Simulation summary

Within LDA, MgYAg2Si2 (No. 164) is found to have an E_form of -0.4 eV atom⁻¹.

Within HSE06, TiInSb (No. 129) is found to have an E_form of -0.2 eV atom⁻¹.

Within PBEsol, NbAu2 (P6/mmm) is found to have an E_form of -0.2 eV atom⁻¹.

Within PET-MAD-S 1.6 (machine-learned potential), RuAu3 (No. 65) is found to have an E_form of 0.3 eV atom⁻¹.

Within BEEF-vdW, La2Cu2Zn (No. 71) (remark: doubtful: it includes the strain energy of another functional's geometry) is found to have an E_form of -0.2 eV atom⁻¹.

Within PBEsol, SrZrCu2 (No. 123) is found to have an E_form of 0.0 eV atom⁻¹.

Pd2AuIn4 (No. 12) was studied in r2SCAN, where its E_form equals -0.4 eV atom⁻¹.

ordered As0.5P1.5Bi (No. 8) was studied in LDA (remark: doubtful: it relaxed to a cell whose proportions differ from the given one's by over 8%), where its E_form equals 0.2 eV atom⁻¹.

Al2Ga2PAsSb2 (Amm2) was studied in LDA, where its E_form equals -0.2 eV atom⁻¹.

CaCdF2Cl2 (P2/m) was studied in r2SCAN+D3(BJ), where its E_form equals -2.7 eV atom⁻¹.

Ti2Si (No. 194) was studied in MS1, where its E_form equals -0.6 eV atom⁻¹.

Within PET-OMAD-S (machine-learned potential), SrPtCu4 (No. 187) is found to have an E_form of -0.2 eV atom⁻¹.

Within SevenNet-l3i5 (machine-learned potential), MAX-phase V2CGe is found to have an E_form of -0.5 eV atom⁻¹.

AuN2Te (No. 2) was studied in LDA, where its E_form equals 0.0 eV atom⁻¹.

Within RPA@r2SCAN, CsSnP (R3m) is found to have an E_form of -0.4 eV atom⁻¹.

LiBGeO4 (No. 82) was studied in r2SCAN, where its E_form equals -2.3 eV atom⁻¹.

Within HSE06, Ta2Nb2AsP3 (No. 25) is found to have an E_form of -1.1 eV atom⁻¹.

Within optB88-vdW, TiAuB (No. 63) is found to have an E_form of -0.7 eV atom⁻¹.

Within HSE06, BaB2PbO6 (R-3) is found to have an E_form of -2.2 eV atom⁻¹.

Tl2TeCl2Br4 (No. 87) was studied in PBEsol, where its E_form equals -0.8 eV atom⁻¹.

Ga3AlSbN3 (No. 6) was studied in r2SCAN, where its E_form equals -0.4 eV atom⁻¹.

Within RPA@r2SCAN, Au2CuZn (No. 123) is found to have an E_form of -0.2 eV atom⁻¹.

Within r2SCAN, Ta3TiW4 (P4/mmm) is found to have an E_form of 0.0 eV atom⁻¹.

Within PBEsol, Na2Be2AsP (No. 74) is found to have an E_form of -0.4 eV atom⁻¹.

NaLi2Zr3Rh3Sn3 (No. 44) was studied in WC (remark: doubtful: it includes the strain energy of another functional's geometry), where its E_form equals -0.7 eV atom⁻¹.

TaFe4Pd (F-43m) was studied in r2SCAN+rVV10, where its E_form equals -0.1 eV atom⁻¹.

Within LDA, PtSnSb (No. 31) (remark: doubtful: it includes the strain energy of another functional's geometry) is found to have an E_form of -0.5 eV atom⁻¹.

Within PBEsol, LaRuCoAs2 (No. 119) is found to have an E_form of -0.8 eV atom⁻¹.

Within PBEsol, Rh5Ni (No. 123) is found to have an E_form of 0.0 eV atom⁻¹.

TaRh (No. 123) was studied in RPA@r2SCAN (remark: doubtful: it includes the strain energy of another functional's geometry), where its E_form equals -0.5 eV atom⁻¹.

SrCa4CdTe6 (No. 12) was studied in SCAN (remark: doubtful: it includes the strain energy of another functional's geometry), where its E_form equals -1.6 eV atom⁻¹.

KIrS2 (No. 164) was studied in PET-OMat-S (machine-learned potential), where its E_form equals -0.7 eV atom⁻¹.